Calculated properties

DFT (r2SCAN) predicts that P at the Σ9 symmetric tilt grain boundary with [1-10] tilt axis and (114) habit plane in fcc Ir (substituting for Ir 0.5 Å from the boundary plane, one solute atom per 1.25 nm²) (remark: this method missed its lab check) has a segregation energy relative to a substitutional site in bulk Ir (negative = favorable segregation) of -1.20 eV.